Formula & Symmetry & System & Method & Remark & Result \\
\hline
zinc-blende GaAs & F-43m & Mg on Ga's site next to Si on Ga's site, charge 0, Cs symmetry, local vibrational mode: the highest of 6 & r²SCAN & - & ω_harm 390 cm^-1; harmonic mode frequency ω (64-site supercell, Brillouin zone sampled at one point) 389 cm^-1; harmonic wavenumber for ²⁸Si → ³⁰Si isotopic substitution at the Si atom of the defect 379 cm^-1 \\
hydroxylated alpha-Al2O3 (0001) carrying 15.3 × 10¹⁴ bridging OH/cm² & - & band of the bend of CH bonded to two C (mixed with the C-C stretch of CH bonded to two C; the highest in wavenumber of 9 such; one mode per cell) at the reacting site after the step O-H* + SiPh(OMe)3 → O-SiPh(OMe)2* + MeOH, cell area 1.4 nm² & GGA-PBEsol & such values missed their lab check in r2SCAN+rVV10; the product may have lower forms & harmonic vibrational wavenumber ν̃ 1464 cm^-1 \\
otherwise clean Si(001)-2×1, with its top layer of Ge & - & band of the bend of GeH bonded to Ge and two Si (2 modes per cell) at the reacting site after the step SiH2* → SiH* + H* (bridging neighbouring atoms of two dimers in one row (Ge and Ge)), 2.4 nm² cell & rev-vdW-DF2 & the product may have lower forms & ω_harm (intensity-weighted mean) 541 cm^-1 \\
amorphous SiO2 surface with 4.1 OH groups per nm² & - & band of the bend of CH bonded to two C and Hf (mixed with the C-C stretch of CH bonded to two C and Hf; the 4th highest in wavenumber of 6 such; 2 modes per cell) at the reacting site before the step O-H* + (O)2Hf(C5H5)(NMe2)* → (O)3Hf(C5H5)* + HNMe2 (earlier: HfCp(NMe2)3 binds at O-H and loses NMe2 as HNMe2, then the grafted group loses NMe2 as HNMe2 to another O-H), cell area 1.5 nm² & r²SCAN+rVV10 & such values missed their lab check in r2SCAN+rVV10; one small patch, and a learned potential made the glass & ω_harm (intensity-weighted mean) 1033 cm^-1; harmonic vibrational frequency upon H-to-D isotopic substitution 785 cm^-1 \\
4H-SiC & - & boron–phosphorus defect pair (BSi–PSi), 4H polytype, charge 0, Cs symmetry, local vibrational mode: the 3rd highest of 3 found about its light atoms, in a phonon gap & HSE06 at r²SCAN's lattice & its lab check passed, but had no case like this; the defect has a further local mode, which wasn't calculated & ω_harm 702 cm^-1 \\
zircon-type ZrSiO4 & - & vacancy–hydrogen defect pair (V_O–H_i), charge +1, Cs symmetry, local vibrational mode: the highest of 2, mainly a stretch of Si-H & RPBE at r²SCAN's lattice & the H fills the vacancy; rough, as the stretch pulls hard on its neighbours & ω_harm 2037 cm^-1 \\
amorphous InGaZnO4 surface with 6.9 OH groups per nm² & - & band of the Al-Cl stretch of Cl bonded to Al (one mode per cell) at the reacting site before the step O-AlCl2* + H2O → O-AlCl(OH)* + HCl (earlier: AlCl3 monomer binds at O-H and loses Cl as HCl), cell area 1.2 nm² & GGA-PBEsol & such values missed their lab check in r2SCAN+rVV10; one small patch, and a learned potential made the glass & harmonic vibrational wavenumber ν̃ 525 cm^-1 \\
β-Si3N4(0001) with 6.0 NH2/nm² and 6.0 NH/nm² & - & band of the rock of CH3 bonded to N (the 2nd highest in wavenumber of 3 such; 2 modes per cell) at the reacting site before the step N-Hf(NH2)(NMe2)2* + NH3 → N-Hf(NH2)2(NMe2)* + HNMe2 (earlier: Hf(NMe2)4 binds at N-H and loses NMe2 as HNMe2, then NH3 replaces the grafted group's NMe2 with NH2, releasing HNMe2), cell area 1.5 nm² & rev-vdW-DF2 & such values missed their lab check in r2SCAN+rVV10 & ω_harm (intensity-weighted mean) 1114 cm^-1 \\
clean Mo(110) & - & band of the symmetric Mo-C stretch of CH bonded to two C and Mo (one mode per cell) at the reacting site after the step aniline → NHPh* + H* (aniline dissociates at a bond to H), cell area 1.1 nm² & rev-vdW-DF2 & such values missed their lab check in r2SCAN+rVV10; the product may have lower forms & harmonic vibrational wavenumber ν̃ 342 cm^-1 \\
GaN(10-10), with one NH2 on each top Ga and one H on each top N & - & band of the wag of NH2 bonded to Ga (mixed with the rock of NH2 bonded to Ga; the higher in wavenumber of 2 such; one mode per cell) at the reacting site after the step N-H* + HfCl4 → N-HfCl3* + HCl, 1.0 nm² cell & r²SCAN+rVV10 & the product may have lower forms & harmonic vibrational wavenumber ν̃ 742 cm^-1; harmonic vibrational frequency upon H-to-D isotopic substitution 551 cm^-1 \\
(2×1)-reconstructed Ge(100) surface with each dimer atom capped by a single H & - & band of the rock of CH3 bonded to N (mixed with the N-C stretch of CH2 bonded to C and N; the higher in wavenumber of 2 such; 2 modes per cell) at the reacting site after the step Ge-H* + Hf(NEtMe)4 → Ge-Hf(NEtMe)3* + HNEtMe, cell area 1.3 nm² & rev-vdW-DF2 & the product may have lower forms & ω_harm (intensity-weighted mean) 1218 cm^-1 \\
clean Rh(111) & - & band of the symmetric Rh-C stretch of CH3 bonded to two Rh (one mode per cell) at the reacting site after the step OMe* → O* + CH3* (earlier: OMe is adsorbed alone), cell area 1.0 nm² & GGA-PBEsol & such values missed their lab check in r2SCAN+rVV10; the product may have lower forms & harmonic vibrational wavenumber ν̃ 450 cm^-1 \\
hydroxylated monoclinic HfO2(-111), with 2.3 terminal OH and 2.3 bridging OH per nm² & - & band of the bend of OH bonded to two Hf (the higher in wavenumber of 2 such; one mode per cell) at the reacting site before the step O-MoF5* + H2O → O-MoF4(OH)* + HF (earlier: MoF6 binds at O-H and loses F as HF), 1.3 nm² cell & GGA-PBEsol & such values missed their lab check in r2SCAN+rVV10; other bonds also changed, which the equation doesn't show & harmonic vibrational wavenumber ν̃ 754 cm^-1 \\
clean Ru(0001) & - & band of the antisymmetric N-C stretch of CH3 bonded to N (mixed with the rock of CH3 bonded to N; one mode per cell) at the reacting site before the step NMe2* → NMe* + CH3* (earlier: NMe2 is adsorbed alone), cell area 1.0 nm² & r²SCAN+rVV10 & such values missed their lab check in r2SCAN+rVV10 & harmonic vibrational wavenumber ν̃ 1133 cm^-1 \\
wurtzite AlN & P63mc & boron–zirconium defect pair (BAl–ZrAl), charge -1, Cs symmetry, local vibrational mode: the highest of 2, mainly a stretch of N-B & HSE06 at r²SCAN's lattice & - & ω_harm 1148 cm^-1 \\
zincblende InP & - & phosphorus–phosphorus defect pair (PIn–PIn), charge 0, C1 symmetry, local vibrational mode: the 14th highest of 15 found about its light atoms, in a phonon gap & r²SCAN & its lab check passed, but had no case like this; further local modes may be missing & ω_harm 189 cm^-1 \\